Simulation summary

formula & space group & method & bulk modulus [GPa] \\
\hline
RhCuAl4 & R-3m & PET-MAD-S 1.6 (machine-learned potential) & 105 \\